Formula, Symmetry, Case, Method, Density of states within about 0.2 eV of the Fermi level [states/eV per atom]
Ni2AuSn4, R-3m, at 4 GPa, DFT-PBEsol, 0.345